Calculated properties

compound & symmetry & theory & result \\
\hline
La2BrCl2 & C2/m, #12 & HSEsol & energy relative to competing phases 32 meV atom⁻¹ \\
MnCrTiO4 & P41, #76 & r²SCAN+U & energy relative to competing phases 9 meV atom⁻¹ \\
LiThCu2P2 & P-3m1, #164 & r2SCAN meta-GGA & energy relative to competing phases 58 meV atom⁻¹; Fermi-level density of states 0.34 per eV per atom \\
Fe4BeP & I422 & r2SCAN meta-GGA & energy relative to competing phases -6 meV atom⁻¹; Fermi-level density of states 0.42 per eV per atom \\
AgHgOBr & P21/c, #14 & r²SCAN+rVV10 & energy relative to competing phases 48 meV atom⁻¹ \\
Re2NiOs & Ama2, #40 & r2SCAN meta-GGA & energy relative to competing phases 35 meV atom⁻¹ \\
NaVCl3 & Pnma, #62 & r²SCAN+rVV10 & energy relative to competing phases 28 meV atom⁻¹ \\
V5F12 & P2, #3 & r²SCAN+U & energy relative to competing phases 23 meV atom⁻¹ \\